1. Ta2VFe in P4/mmm, (110) face, 6.5 Å slab: r²SCAN (remark: doubtful) work function 4.6 eV
2. Mn2Fe5 in P-1, (010) surface, 10.6 Å film: r²SCAN work function 3.8 eV
3. Ti5Si in Cmmm, (100) face, 5.9 Å slab: HISS work function 3.8 eV
4. ThCr2Si2-type BaRu2As2, (101) face, 11.8 Å slab: r2SCAN+rVV10 work function 4.2 eV
5. hexagonal close-packed Ni, (11-20) face, 3.7 Å slab: PBEsol work function 4.6 eV; vs expt.: Ni (fcc, Fm-3m): work function = 5.15 eV
6. TiAl8 in I4/mmm, (001) face, 7.8 Å slab: PBEsol work function 4.3 eV
7. Ta4WSe10, Bi substituting for Ta (site 4 of 4) in a sheet, 1 in 8: PBEsol work function 5.3 eV
8. Ca5Pd4Ag in P4/mmm, (101) face, 13.7 Å slab: HSE06 work function 3.3 eV
9. Y4Al2O, (100)-oriented film, approximately 11 Å thick, indexed in the unit cell of the ordered structure: r²SCAN work function 3.0 eV
10. FePt2Au in R-3m, (11-20) face, 6.9 Å slab: PBEsol work function 5.0 eV
11. ScV2 in I4/mmm, (110) face, 4.5 Å slab: LDA work function 2.8 eV
12. La2Ni2Ga in Cmmm, (100) face, 5.9 Å slab: HSE06 work function 3.3 eV
13. Si5C3 in P3m1, (11-20) face, 7.9 Å slab: HSE06 work function 4.9 eV
14. CuInSn2 in P4/mmm, (110) face, 11.3 Å slab: AM05 work function 3.9 eV
15. Hf2InB2 in Cmmm, (110) face, 12.1 Å slab: r²SCAN work function 3.7 eV
16. WSi2C3, (010)-oriented film, ca. 14 Å thick, in the ordered crystal's own setting, outermost C sites occupied by Ge: PBEsol work function 4.5 eV
17. Ir4Rh5Ni in P4/mmm, (110) face, 7.6 Å slab: PBEsol work function 5.4 eV
18. BaAuO2 in R-3m, (11-20) surface, 4.2 Å film: r²SCAN work function 4.8 eV
19. ZrInSn in Cmcm, (001) face, 4.2 Å slab: r²SCAN work function 4.1 eV
20. SnAs in P63/mmc, (10-10) face, 13.7 Å slab: PBEsol+D3(BJ) work function 4.8 eV
21. YbPt3 in Pm-3m, (111) surface, 4.7 Å film: HSE06 work function 3.9 eV
22. Y2Pt2In3 in C2/m, (110) face, 11.9 Å slab: MVS work function 3.4 eV
23. Ca4AgCuN2 in Amm2, (010) surface, 8.8 Å film: r2SCAN+D3(BJ) work function 3.0 eV
24. YS, (001)-oriented film, approximately 11 Å thick, with Mn on the outermost Y sites: HSE12s (remark: doubtful: this k-mesh is coarse for a metal) work function 3.3 eV